Calculated properties

compound  system  theory  remark  segregation energy from a substitutional site in bulk WSi2 (negative if bound) (most stable site) [eV]
WSi2 (C11b), (112)[1-10] symmetric tilt GB, Si on W site  interface area per antisite atom A = 0.82 nm²  DFT (r2SCAN)  not checked against measurements; the antisite atom relaxes over 1 Å off that site  -2.89